DFT results

H-transfer step from adsorbed CH2CHC to the Ir(211) surface, CH2CHC* → CH2CC* + H* by harmonic transition-state theory on optB88-vdW//rev-vdW-DF2 (remark: the same calculation in rev-vdW-DF2 missed its lab check on barriers) → log10 of the forward rate constant in s⁻¹ (200 °C) 9.0, log10 of the forward rate constant in s⁻¹ (300 °C) 9.8, log10 of the forward rate constant in s⁻¹ (400 °C) 10.3, log10 of the backward rate constant in s⁻¹ (300 °C, per site at unit coverages) 6.0
surface reaction PtF4* → PtF3* + F* on the Si-terminated PtSi(011) surface (axes b < a < c) by rev-vdW-DF2 (remark: further bonds break past the saddle) → Pt-F distance in the transition state (breaking bond) 2.30 Å, magnitude of the transition state's imaginary frequency (rigid slab) 73 cm-1, net Bader charge on the adsorbate in the transition state -1.74 e, zero-point correction to the forward barrier -0.03 eV
the gas-phase dissociation Ir(EtCp)(cod) → Ir(EtCp) + cod, cod: 1,5-cyclooctadiene by ωB97M-V//ωB97X-D3(BJ) (remark: not checked against measurements) → bond dissociation energy at 0 K 5.20 eV
amorphous Si2N2O, reaction Si-O + H2O → Si-OH + H-O of one molecule with one Si-O bond, at one 1.67 Å bond picked for a low product, with the attacked Si bonded to 2 O and 2 N, and the leaving O to 2 Si at an angle of 89° to the bond, at the transition state by r2SCAN+rVV10 (remark: a learned potential made the glass; the highest of 2 saddles) → Bader charge of the attacked Si 3.17 e, Bader charge of the leaving O -1.59 e, Bader charge of the molecule's O -1.40 e, Bader charge of the transferred H 0.67 e
4H-carborundum, substitutional iridium impurity at the carbon site (Ir_C), 4H phase, carbon k position, q = +1, 1×10²⁶ defects/m³, orientation-averaged, no scattering by free electrons or holes by PBEsol (partly with r2SCAN force constants) + T-matrix and Boltzmann transport (remark: the same calculation in r2SCAN missed its lab check on dopants that give free carriers; the defect's scattering is probably a little low; from a small supercell, whose images affect the defect strongly) → lattice thermal conductivity at 300 K (with only the defect's force-constant change) 220 W/(m K)
gaseous IrO2I2, name: diiododioxoiridium by ωB97X-D3(BJ) → Ir-O distance (center to ligand) 1.707 Å, Ir-I distance (center to ligand) 2.529 Å, I-Ir-I angle 91 degrees, I-Ir-O angle 109 degrees, O-Ir-O angle 124 degrees
amorphous indium-zinc oxide (1:5 In:Zn), In atom (neighbours O at 2.07, 2.10, 2.12, 2.21 and 2.27 Å; nearest metal Zn at 2.98 Å; 4.36 Å from the defect) at interstitial H (charge 0; as H on metal; nearest metals Zn at 1.7 Å, Zn at 1.8 Å, Zn at 2.9 Å, Zn at 3.2 Å and Zn at 3.2 Å) by r2SCAN meta-GGA (remark: a learned potential made the glass; this form is never the stable one in HSE06) → net s spin on the atom (in its PAW sphere) -0.001 electrons, net p spin on the atom (in its PAW sphere) 0.000 electrons, net d spin on the atom (in its PAW sphere) 0.001 electrons
interstitial H at the coincidence interface of B20 CoSi(001) with N-terminated TiN(111), one solute atom per 1.15 nm², matched at 6:15 surface cells, rotated by 0°, TiN strained by 1.5% and -2.4% by r2SCAN meta-GGA (remark: this method missed its lab check; an idealized interface, with no sites tried inside the TiN; may not be fully relaxed; the host has moments that may be an artifact; the interface was relaxed in a higher electronic state) → Rice-Wang change in the work of separation per solute atom (negative if embrittling) (solute on the TiN fracture surface) -1.39 eV, change in the work of separation per area (solute on the TiN fracture surface) -0.19 J/m²
amorphous indium-zinc oxide (2:1 In:Zn), In atom (neighbours O at 2.09, 2.13, 2.20, 2.30 and 2.48 Å; H at 1.84 Å; nearest metal In at 3.18 Å; 1.84 Å from the defect) at an O vacancy holding one H (charge +1; as H on metal; the missing O was bonded to 4 In; nearest metals In at 2.1 Å, In at 2.2 Å, In at 2.6 Å, In at 3.0 Å and In at 3.5 Å) by HSE06 on r2SCAN geometries (remark: such values missed their lab check, which had only other elements; a learned potential made the glass) → quadrupole coupling C_Q of ¹¹⁵In 366 MHz, field-gradient asymmetry η 0.22
oxygen interstitial in the subsurface region of Rh(100), O coverage 10.4 atoms/nm² (6 per cell), most weakly bound atom at its most stable subsurface site within 2.15 Å of the surface, the rest staying adsorbed by rev-vdW-DF2 (remark: the layer reconstructs the surface, and other reconstructions may be lower) → height of O above the clean surface's top atoms -0.33 Å, distance from O to the nearest Rh 1.97 Å, distance from O to the nearest other O of the layer 2.74 Å, Bader charge of O -0.90 e
pristine monoclinic HfO2(-111), one impact of a neutral 50 eV Ar atom, incident along the normal, aimed at a point 0.1 Å from the middle of the widest gap between the top atoms, on a line that passes 0.30 Å from O 2.0 Å below the top and 1.78 Å from Hf 1.5 Å below the top, slab at 0 K by r2SCAN molecular dynamics (remark: not checked against measurements; one trajectory, not a mean) → relaxed depth of the Ar that stays (below the host's highest atom, negative above it) 2.5 Å, distance from the Ar that stays to the nearest O atom (after relaxing) 2.51 Å, number of the slab's bonds left broken (between the atoms that remain, after relaxing) 10, number of new bonds in the slab (between the atoms that remain, after relaxing) 8
a-InGaZnO (In:Ga:Zn = 4:2:3), 16 Ga atoms, defect-free quenched configuration #4 by HSE06 on r2SCAN geometries (remark: such values missed their lab check; a learned potential made the glass) → mean size of the quadrupole coupling C_Q of ⁷¹Ga (over all) 18.3 MHz, mean size of the quadrupole coupling C_Q of ⁷¹Ga (over the 11 bonded to 4 O) 20.7 MHz, mean size of the quadrupole coupling C_Q of ⁷¹Ga (over the 5 bonded to 5 O) 13.1 MHz
cubic diamond (carbon), substitutional oxygen (O_C), 1×10^20 uncharged defects per cm³, each with 2 unpaired electrons by HSE06 (partly with r2SCAN force constants) + T-matrix and Boltzmann transport (remark: the same calculation in r2SCAN missed its lab check; leaves out scattering by the defect's spin or reorientation; from a small supercell, whose images affect the defect strongly) → reduction of the lattice thermal conductivity at 300 K 66 %, added thermal resistivity at 300 K 0.74 m K/kW
amorphous In-Zn oxide (In:Zn = 1:3), O atom (neighbours Zn at 1.99 Å (which has 4 O), Zn at 2.06 Å (5 O), In at 2.12 Å (5 O), In at 2.18 Å (4 O); 3.13 Å from the defect) at an O vacancy (charge +1; the missing O was bonded to 1 In and 3 Zn; nearest metals In at 1.9 Å, Zn at 2.2 Å, Zn at 2.5 Å, Zn at 2.5 Å and In at 3.3 Å) by LAK on r2SCAN geometries (remark: not checked against measurements; a learned potential made the glass; it may ionize in a larger cell; this form is never the stable one in HSE06) → isotropic ¹⁷O hyperfine coupling -81.0 MHz, principal ¹⁷O hyperfine value (smallest in size) -73.0 MHz, principal ¹⁷O hyperfine value (middle in size) -73.0 MHz, principal ¹⁷O hyperfine value (largest in size) -98.0 MHz
aqueous conversion of [Cd(C3H4N2)(OH)(H2O)4]⁺ (octahedral, singlet, ligand bound by 1 ring N, protonated at ring N) to [Cd(C3H4N2)(OH)(H2O)3]⁺ (trigonal bipyramidal, singlet, ligand bound by 1 ring N, protonated at ring N), balanced by liquid water; ligand, in any protonation state: imidazole by PBE0-D3(BJ)/SMD//B3LYP-D4 with no outer waters (remark: not checked against measurements) → standard Gibbs energy change at 25 °C -6.7 kJ/mol
clean surface of amorphous Al2O3, reaction Al(HCOO)* + HCOOH(g) → Al(HCOO)2* + H* (on O) at a top Al atom (originally bonded to 3 O), 1.11 nm² surface cell by ωB97M-V//r2SCAN+rVV10 (remark: not checked against measurements; one patch of a glass that a learned potential made) → reaction energy of the ligand's uptake -2.68 eV
θ-copper dialuminide, substitutional silicon impurity at the copper site (Si_Cu) by DFT (PBEsol) (remark: not checked against measurements) → change in formation energy at a hydrostatic volume change of -1.5% 44 meV, change in formation energy at a hydrostatic volume change of +1.5% -42 meV, change in formation energy at -2% biaxial strain in the (001) plane 76 meV, change in formation energy at +2% biaxial strain in the (001) plane -9 meV, change in formation energy at -1% strain under uniaxial stress along [100] 8 meV, change in formation energy at +1% strain under uniaxial stress along [100] 2 meV
a-InGaZnO (In:Ga:Zn = 2:2:1), In atom (with a share of the trapped electrons; neighbours O at 2.12, 2.16, 2.23, 2.29 and 2.41 Å; nearest metal In at 2.87 Å; 3.69 Å from the defect) at interstitial H (charge -1; as a hydroxyl; nearest metals Ga at 2.6 Å, In at 2.6 Å, Ga at 2.6 Å, In at 2.7 Å and Ga at 3.1 Å) by r2SCAN ΔSCF (remark: not checked against measurements; a learned potential made the glass; it may ionize in a larger cell; metals trap two of the electrons, and in HSE06 such forms are almost never as stable as charge +1; without the cell's charged background, about 0.2 eV higher per unit of positive charge) → core-level In 3d binding-energy shift (relative to its element's mean in the defect-free film) -0.08 eV
interstitial Ge impurity in hydrogenated silicon nitride dielectric (amorphous SiN:H, [H] = 20 at.%), charge state 0, averaged over cells by PBEsol on r2SCAN geometries (remark: not checked against measurements; the glass is a bond-switching model; a lower path may be missing; the guest binds to a flaw of the glass in some cells) → barrier to migrate 10 Å from its lowest site 2.58 eV
gas-phase dissociation MoF5(NHtBu)⁺ → MoF4(NHtBu)⁺ + F by ωB97M-V//ωB97X-D3(BJ) (remark: not checked against measurements; the ion is at best metastable) → dissociation energy at 0 K 2.44 eV
hydroxylated monoclinic ZrO2(-111) facet bearing 4.5 bridging OH groups per square nanometer, (ethylcyclopentadienyl)(pyrrolyl)ruthenium adsorbed, 1.33 nm² supercell by r2SCAN+rVV10 (remark: not checked against measurements) → molecular adsorption energy (negative if bound) -1.67 eV
a-InGaZnO (In:Ga:Zn = 10:1:1), O atom (neighbours In at 2.11 Å (which has 5 O), In at 2.12 Å (6 O), In at 2.14 Å (6 O); 2.59 Å from the defect) at interstitial H (charge -1; as H on metal; nearest metals Zn at 1.8 Å, In at 2.0 Å, In at 2.1 Å, Zn at 3.2 Å and In at 3.3 Å) by HSE06 on r2SCAN geometries (remark: such values missed their lab check; a learned potential made the glass; usually not the lowest form at this charge) → quadrupole coupling C_Q of ¹⁷O 3.26 MHz, field-gradient asymmetry η 0.69
gaseous SnMeF3⁻, doublet, anion of: trifluoro(methyl)tin by ωB97X-D3(BJ) → Hirshfeld charge on the Sn atom 0.39 e, Hirshfeld charge on the methyl ligand -0.19 e, least positive Hirshfeld charge on one F atom -0.41 e, most positive Hirshfeld charge on one F atom -0.37 e, Hirshfeld spin population on the Sn atom 0.63, Hirshfeld spin population on the methyl ligand 0.11
a-InGaZnO (In:Ga:Zn = 1:1:2), In atom (bonded to 5 O at 2.06 to 2.27 Å), defect-free quenched configuration #2 by LAK on r2SCAN geometries (remark: such values missed their lab check, which had only other elements; a learned potential made the glass) → quadrupole coupling C_Q of ¹¹⁵In -148 MHz